Relaxed structures from a DFT study of atomic F adsorbed on Ir(100)

They can include metastable forms and reference structures, such as a clean host or a free molecule. Learned potentials proposed many of the starting structures, and made any amorphous part.

A slab (FIr80), relaxed in rev-vdW-DF2 with the first 48 atoms held:
81
Lattice="10.9144 0 0 0 10.9144 0 0 0 22.5" pbc="T T F"
Ir 0 0 6
Ir 2.729 0 6
Ir 5.457 0 6
Ir 8.186 0 6
Ir 0 2.729 6
Ir 2.729 2.729 6
Ir 5.457 2.729 6
Ir 8.186 2.729 6
Ir 0 5.457 6
Ir 2.729 5.457 6
Ir 5.457 5.457 6
Ir 8.186 5.457 6
Ir 0 8.186 6
Ir 2.729 8.186 6
Ir 5.457 8.186 6
Ir 8.186 8.186 6
Ir 1.364 1.364 7.929
Ir 4.093 1.364 7.929
Ir 6.822 1.364 7.929
Ir 9.55 1.364 7.929
Ir 1.364 4.093 7.929
Ir 4.093 4.093 7.929
Ir 6.822 4.093 7.929
Ir 9.55 4.093 7.929
Ir 1.364 6.822 7.929
Ir 4.093 6.822 7.929
Ir 6.822 6.822 7.929
Ir 9.55 6.822 7.929
Ir 1.364 9.55 7.929
Ir 4.093 9.55 7.929
Ir 6.822 9.55 7.929
Ir 9.55 9.55 7.929
Ir 0 0 9.859
Ir 2.729 0 9.859
Ir 5.457 0 9.859
Ir 8.186 0 9.859
Ir 0 2.729 9.859
Ir 2.729 2.729 9.859
Ir 5.457 2.729 9.859
Ir 8.186 2.729 9.859
Ir 0 5.457 9.859
Ir 2.729 5.457 9.859
Ir 5.457 5.457 9.859
Ir 8.186 5.457 9.859
Ir 0 8.186 9.859
Ir 2.729 8.186 9.859
Ir 5.457 8.186 9.859
Ir 8.186 8.186 9.859
Ir 1.363 1.364 11.817
Ir 4.086 1.364 11.809
Ir 6.821 1.365 11.811
Ir 9.556 1.363 11.809
Ir 1.363 4.093 11.817
Ir 4.086 4.093 11.809
Ir 6.822 4.093 11.811
Ir 9.556 4.094 11.809
Ir 1.364 6.818 11.81
Ir 4.106 6.83 11.832
Ir 6.821 6.821 11.836
Ir 9.536 6.831 11.834
Ir 4.106 9.542 11.832
Ir 9.536 9.54 11.834
Ir 1.363 9.554 11.81
Ir 6.82 9.55 11.836
Ir 0.003 0.004 13.639
Ir 2.725 0.005 13.639
Ir 5.453 0.025 13.633
Ir 8.19 0.023 13.634
Ir -0.001 2.729 13.635
Ir 2.729 2.729 13.635
Ir 5.457 2.729 13.632
Ir 8.187 2.729 13.632
Ir 5.453 5.433 13.633
Ir 8.19 5.434 13.634
Ir 0.004 5.453 13.639
Ir 2.726 5.453 13.639
Ir 0.026 8.186 13.639
Ir 2.705 8.186 13.638
Ir 5.378 8.186 13.699
Ir 8.264 8.186 13.7
F 6.82 8.185 15.269

A slab (FIr80), relaxed in rev-vdW-DF2 with the first 48 atoms held:
81
Lattice="10.9144 0 0 0 10.9144 0 0 0 22.5" pbc="T T F"
Ir 0 0 6
Ir 2.729 0 6
Ir 5.457 0 6
Ir 8.186 0 6
Ir 0 2.729 6
Ir 2.729 2.729 6
Ir 5.457 2.729 6
Ir 8.186 2.729 6
Ir 0 5.457 6
Ir 2.729 5.457 6
Ir 5.457 5.457 6
Ir 8.186 5.457 6
Ir 0 8.186 6
Ir 2.729 8.186 6
Ir 5.457 8.186 6
Ir 8.186 8.186 6
Ir 1.364 1.364 7.929
Ir 4.093 1.364 7.929
Ir 6.822 1.364 7.929
Ir 9.55 1.364 7.929
Ir 1.364 4.093 7.929
Ir 4.093 4.093 7.929
Ir 6.822 4.093 7.929
Ir 9.55 4.093 7.929
Ir 1.364 6.822 7.929
Ir 4.093 6.822 7.929
Ir 6.822 6.822 7.929
Ir 9.55 6.822 7.929
Ir 1.364 9.55 7.929
Ir 4.093 9.55 7.929
Ir 6.822 9.55 7.929
Ir 9.55 9.55 7.929
Ir 0 0 9.859
Ir 2.729 0 9.859
Ir 5.457 0 9.859
Ir 8.186 0 9.859
Ir 0 2.729 9.859
Ir 2.729 2.729 9.859
Ir 5.457 2.729 9.859
Ir 8.186 2.729 9.859
Ir 0 5.457 9.859
Ir 2.729 5.457 9.859
Ir 5.457 5.457 9.859
Ir 8.186 5.457 9.859
Ir 0 8.186 9.859
Ir 2.729 8.186 9.859
Ir 5.457 8.186 9.859
Ir 8.186 8.186 9.859
Ir 1.36 1.367 11.812
Ir 4.097 1.367 11.812
Ir 6.825 1.361 11.815
Ir 9.547 1.361 11.815
Ir 1.375 4.104 11.843
Ir 4.082 4.104 11.843
Ir 6.819 4.089 11.812
Ir 9.553 4.089 11.812
Ir 1.376 6.81 11.843
Ir 4.081 6.81 11.843
Ir 6.819 6.826 11.812
Ir 9.553 6.826 11.812
Ir 1.36 9.547 11.812
Ir 4.097 9.547 11.812
Ir 6.825 9.553 11.815
Ir 9.547 9.553 11.815
Ir -0.001 0 13.637
Ir 2.729 0 13.63
Ir 5.458 0 13.637
Ir 8.186 0 13.639
Ir 2.729 2.693 13.637
Ir 5.462 2.724 13.638
Ir 8.186 2.728 13.637
Ir 10.91 2.724 13.638
Ir 5.493 5.457 13.638
Ir 8.186 5.457 13.63
Ir 10.879 5.457 13.637
Ir 2.729 8.221 13.638
Ir 5.462 8.191 13.638
Ir 8.186 8.186 13.637
Ir 10.91 8.191 13.638
Ir 2.729 5.457 13.726
F 2.726 5.453 15.665
